First-principles data

Within HSE06 + spin-orbit coupling, Ca$_{3}$PbH$_{2}$ [Cmcm] is found to have a conductivity-to-relaxation-time ratio (undoped, c direction, 300 K) of 0.013 ×10¹⁸ per Ω m s, a conductivity-to-relaxation-time ratio (undoped, c direction, 600 K) of 0.43 ×10¹⁸ per Ω m s and a conductivity-to-relaxation-time ratio (undoped, c direction, 900 K) of 1.9 ×10¹⁸ per Ω m s.

Within r2SCAN, Ti2FeNiSb2 [R3m] (at 300 K) is found to have a frequency ω at which the normalized cumulative κ$_{L}$ of 100 nm grains reaches 50% of 94 1/cm and a frequency ω at which the normalized cumulative κ$_{L}$ of 100 nm grains reaches 90% of 159 1/cm.

Within r2SCAN+rVV10 and r2SCAN, HfZrS$_{4}$ [C2/m] is found to have a mean longitudinal optical phonon energy of 37 meV.

BIT (Bi$_{4}$Ti$_{3}$O$_{12}$) [I4/mmm] was studied in r2SCAN + spin-orbit coupling, where its S$_{undoped}$(900 K) with DOS scattering equals -481 μV K⁻¹.